Calculated properties

Au2In2Se3S (space group C2) by r²SCAN+rVV10 shifted to the HSE06 gap → computed E_onset − E_g 0.21 eV, direct optical absorption onset E_onset at 10 μm⁻¹ 2.69 eV, direct-transition absorption coefficient α(589 nm) 0.00 per μm, theoretical maximum power conversion efficiency of a 0.5 μm thick solar cell from direct absorption 15.8 %
MgAu5Te (space group P4/mmm) by r2SCAN → average QTAIM atomic volume of Mg 5.5 Å3, average QTAIM atomic volume of Au 21.5 Å3, average QTAIM atomic volume of Te 27.0 Å3
Sr2B2O5 (space group P-1) by r²SCAN shifted to the HSE06 gap → refractive index for 589 nm light polarised at an angle of 31° to the a-axis 1.59, refractive index at 589 nm for light polarized at 35° to b 1.66, index of refraction at 589 nm for light polarized 40° from the c-axis 1.66
AgZnMn4Se8 (space group F-43m) by r2SCAN → principal EFG component V_zz at the Ag site 0.00 ×10²¹ V/m², principal EFG component V_zz at the Zn site 0.00 ×10²¹ V/m², principal EFG component V_zz at the Mn site -0.40 ×10²¹ V/m², η of the EFG at Mn 0.00, magnitude of e²qQ/h at the Mn site 3.22 MHz, position of the highest-frequency peak in the manganese NQR spectrum 0.967 MHz
Sr2AgBi2 (space group C2/m) by r²SCAN+rVV10 → average net Bader charge per Sr atom 1.37 e, average net Bader charge per Ag atom -0.42 e, average net Bader charge per Bi atom -1.16 e
Cr7Te8 (space group C2/m) by HSE06 → computed band gap 0.00 eV
Ba2Ag3Zn2 (space group Cmcm) by r2SCAN → principal EFG component V_zz at the Zn site -3.05 ×10²¹ V/m², η of the EFG at Zn 0.84, magnitude of e²qQ/h at the Zn site 8.98 MHz, position of the highest-frequency peak in the zinc NQR spectrum 2.44 MHz
Ni5FeO4(BO3)2 (space group Pmc21) by r²SCAN+U → principal EFG component V_zz at the Fe site 5.52 ×10²¹ V/m², η of the EFG at Fe 0.78
Cs2OsCl6 (space group Fm-3m) by r²SCAN+rVV10 → effective valence band density of states (300 K) 1.1e+21 cm^-3, valence-band separation E_v1 − E_v2 within the VBM spin channel 1.67 eV, separation of the valence-band edges of the two spin channels 0.48 eV
Na2ZnInF8 (space group P2/m) by r2SCAN → magnitude of e²qQ/h at the Zn site 23.4 MHz, position of the highest-frequency peak in the zinc NQR spectrum 7.02 MHz, principal EFG component V_zz at the In site 13.8 ×10²¹ V/m², η of the EFG at In 0.84, magnitude of e²qQ/h at the In site 258 MHz, position of the highest-frequency peak in the indium NQR spectrum 40.5 MHz
Y2Ir4Ga3Al (space group P-4m2) by r2SCAN → principal EFG component V_zz at the Y site 0.86 ×10²¹ V/m², η of the EFG at Y 0.81, principal EFG component V_zz at the Al site -0.27 ×10²¹ V/m², η of the EFG at Al 0.00, magnitude of e²qQ/h at the Al site 0.948 MHz, position of the highest-frequency peak in the aluminum NQR spectrum 0.284 MHz
PmTb2HoN4 (space group P2/m) by r2SCAN → effective mass of electrons 0.17 mₑ
Na2YPaS4 (space group P2/m) by r2SCAN → formation energy -1.90 eV atom⁻¹
K6O2S (space group C2/m) by HSE06 → computed minimum vertical gap between the valence and conduction bands 1.79 eV, computed electronic band gap E_g with SOC included 1.79 eV
RbK2BiSe3 (space group P213) by r²SCAN+rVV10 → computed band gap 2.50 eV
PdInSb (space group F-43m) by r2SCAN → ħω_p 5.70 eV, Fermi-surface rms average of v_F 9.39 ×10⁵ m/s, resistivity–mean free path product (ρλ) 14.5 ×10⁻¹⁶ Ω m²